DFT results

tetragonal LaRhSiN (P4/nmm) by r²SCAN => phonon-limited resistivity at 300 K 39.5 μΩ cm
tetragonal K3NaTe2 (P-4m2) by optB88-vdW => formation energy -1.12 eV/atom
trigonal Ti3STe5 (P3m1) by rVV10 => volume 26.7 Å³/atom
orthorhombic Ru2CuAl3 (Cmmm) by r²SCAN => density of states within about 0.2 eV of the Fermi level 0.299 states/eV per atom, Drude plasma energy (mean over directions) 4.471 eV, resistivity times mean free path, ρλ (mean over directions) 16.18 10⁻¹⁶ Ω m²
hexagonal YNbN2 (P63/mmc), +3% biaxial strain in the (0001) plane by PBEsol => energy relative to the unstrained cell 33.44 meV/atom, mean in-plane stress, positive in tension 14.39 GPa
orthorhombic Y4Se3S3 (Pmc21), on the lattice of La4Se3S3 by PBEsol (remark: without LO-TO splitting) => highest zone-center phonon frequency 267 cm-1
trigonal KRhSe2 (P-3m1) by RPA@r2SCAN => formation energy -0.84 eV/atom
monoclinic MgCd2SeSTe (Cm), +3% biaxial strain in the (001) plane, other dimensions held by PBEsol => calculated smallest direct gap 0.865 eV